Q: What does r2SCAN give for a substitutional manganese impurity at the nickel site (5-fold site) in HfTi$_{2}$Ni$_{2}$Si$_{3}$ (space group Pm) (1 out of 8)?
A: The electronic density of states near the Fermi level (within about 0.4 eV) is 0.752 states/eV per atom.

Q: What does HSE03 give for neutral silver on the gold site (next to 4 Ag and 8 Au) in Au$_{2}$Ag (space group I4$_{1}$/amd) (supercell of 24 atoms) (remark: doubtful)?
A: The electronic density of states near the Fermi level (within about 0.4 eV) is 0.265 states/eV per atom.

Task: estimate the rVV10 result for a substitutional iron impurity at the ruthenium site (site 4 of 4) in Ru$_{7}$Ir$_{3}$ (space group P$\bar{6}$m2) (doped with 4.76% iron).
Answer: electronic density of states near the Fermi level (within about 0.4 eV) 0.921 states/eV per atom, spin polarization P close to the Fermi level 1.27 % and maximum local spin moment 1.742 μ_B

Q: What does PBEsol give for N substituting for C (site 1 of 3) in ZrTi5C6 (space group P-3m1) (1 in 24)?
A: The electronic density of states near the Fermi level (within about 0.4 eV) is 0.168 states/eV per atom.

Q: What does PBEsol give for a substitutional silicon impurity at the arsenic site in EuAuAs (space group P6$_{3}$/mmc) (1 out of 8)?
A: The electronic density of states near the Fermi level (within about 0.4 eV) is 2.552 states/eV per atom, the spin polarization P close to the Fermi level is 96.48 %, the M$_{tot}$ per cell is 55.03 μ_B and the maximum local spin moment is 6.796 μ_B.

Task: estimate the optB88-vdW result for NbVInC (space group P$\bar{3}$m1).
Answer: electronic density of states near the Fermi level (within about 0.4 eV) 0.602 states/eV per atom

Task: estimate the rev-vdW-DF2 result for a neutral Sc-on-Y antisite in YSc2Pd4In (space group R-3m) (32-atom cell).
Answer: electronic density of states near the Fermi level (within about 0.4 eV) 0.611 states/eV per atom

Task: estimate the PBEsol result for neutral gallium on the antimony site in Ni$_{5}$Ga$_{2}$Sb (space group I4/mmm) (supercell of 32 atoms).
Answer: electronic density of states near the Fermi level (within about 0.4 eV) 0.562 states/eV per atom

Q: What does HSE06 give for LaYBi (space group P4/nmm)?
A: The electronic density of states near the Fermi level (within about 0.4 eV) is 0.666 states/eV per atom.

Q: What does PBEsol give for Sn substituting for Si in A15 Mo3Si (space group Pm-3n) (1 in 8)?
A: The electronic density of states near the Fermi level (within about 0.4 eV) is 0.493 states/eV per atom.

Q: What does PBEsol give for a neutral Au vacancy in AuCu4Sn (space group F-43m) (24-atom cell)?
A: The electronic density of states near the Fermi level (within about 0.4 eV) is 0.383 states/eV per atom.

Task: estimate the r2SCAN+D3(BJ) result for a neutral Hf vacancy (site 1 of 2) in Hf4Nb2C3N3 (space group P2/m) (24-atom cell).
Answer: electronic density of states near the Fermi level (within about 0.4 eV) 0.261 states/eV per atom

Task: estimate the HSE06 result for Ti$_{4}$V$_{9}$ (space group R$\bar{3}$m).
Answer: electronic density of states near the Fermi level (within about 0.4 eV) 1.203 states/eV per atom

Task: estimate the HSE06 result for a neutral In vacancy (6-fold site) in Ba3Mg2In7 (space group C2/m) (36-atom cell).
Answer: electronic density of states near the Fermi level (within about 0.4 eV) 0.410 states/eV per atom

Q: What does PBEsol give for a substitutional iron impurity at the cobalt site in YCo$_{3}$Cu$_{2}$ (space group P6/mmm) (1 out of 18)?
A: The electronic density of states near the Fermi level (within about 0.4 eV) is 0.901 states/eV per atom, the spin polarization P close to the Fermi level is -49.33 %, the M$_{tot}$ per cell is 22.32 μ_B and the maximum local spin moment is 2.326 μ_B.

Q: What does LDA give for NiAl$_{7}$ (space group Fm$\bar{3}$m)?
A: The electronic density of states near the Fermi level (within about 0.4 eV) is 0.431 states/eV per atom.

Task: estimate the r2SCAN+SOC result for a substitutional tantalum impurity at the titanium site (3-fold site) in Hf$_{2}$Ti$_{3}$Al$_{2}$C$_{3}$ (space group R$\bar{3}$m) (1 out of 12).
Answer: electronic density of states near the Fermi level (within about 0.4 eV) 0.299 states/eV per atom

Q: What does r2SCAN give for SnBi$_{2}$As (space group C2/m)?
A: The electronic density of states near the Fermi level (within about 0.4 eV) is 0.520 states/eV per atom.

Q: What does r2SCAN+rVV10 give for a substitutional gallium impurity at the zinc site in Zn$_{2}$SbNi$_{3}$O$_{8}$ (space group R$\bar{3}$m) (1 out of 4) (remark: not the ground state)?
A: The electronic density of states near the Fermi level (within about 0.4 eV) is 0.204 states/eV per atom, the spin polarization P close to the Fermi level is 70.32 %, the M$_{tot}$ per cell is 11 μ_B and the maximum local spin moment is 1.572 μ_B.

Q: What does LDA give for Y$_{8}$P$_{3}$S$_{4}$ (space group C2/m)?
A: The electronic density of states near the Fermi level (within about 0.4 eV) is 0.367 states/eV per atom.

Q: What does r2SCAN give for a neutral vacant platinum site (site 1 of 4) in Sr$_{3}$LaPt$_{8}$ (space group Cm) (supercell of 36 atoms)?
A: The electronic density of states near the Fermi level (within about 0.4 eV) is 0.548 states/eV per atom.

Q: What does HSE06 give for Ir$_{3}$Rh$_{3}$Ti$_{2}$ (space group Pmmm)?
A: The electronic density of states near the Fermi level (within about 0.4 eV) is 0.541 states/eV per atom.

Q: What does PBEsol give for Cl substituting for N (site 2 of 3) in Hf3Zr4N7 (space group R3) (1 in 14)?
A: The electronic density of states near the Fermi level (within about 0.4 eV) is 0.340 states/eV per atom.

Task: estimate the r2SCAN result for a substitutional manganese impurity at the vanadium site in MgV$_{2}$O$_{4}$ (space group I4$_{1}$/amd) (1 out of 8) (remark: not the ground state).
Answer: electronic density of states near the Fermi level (within about 0.4 eV) 0.285 states/eV per atom, spin polarization P close to the Fermi level 99.74 %, M$_{tot}$ per cell 18 μ_B and maximum local spin moment 3.844 μ_B